First-principles data

HSE06 hybrid DFT run on tetragonal Al2Zr2TeSe (space group P4mm, tetragonal), +2% biaxial strain in the (110) plane finished: density of states within about 0.2 eV of the Fermi energy = 0.500 states/eV per atom
r2SCAN meta-GGA run on tetragonal Sc4GaN5 (space group I-4m2, tetragonal) finished: cell volume per atom = 13.9 Å³ per atom
HSE06 hybrid DFT run on Pt3Ni2Al (space group Cmmm) finished: calculated VBM–CBM gap = 0.00 eV
DFT-LDA run on hexagonal Mg4Pt2GaSn (space group P-6m2, hexagonal) finished: density of states within about 0.2 eV of the Fermi energy = 0.184 states/eV per atom